Computed values

| Formula | Space group | Case | Theory | EA [eV] |
|---|---|---|---|---|
| Al2(SeO3)3 | P63/m | (10-11)-oriented surface, a half layer of O termination above Se, from the bulk band edges | r2SCAN meta-GGA | 2.12 |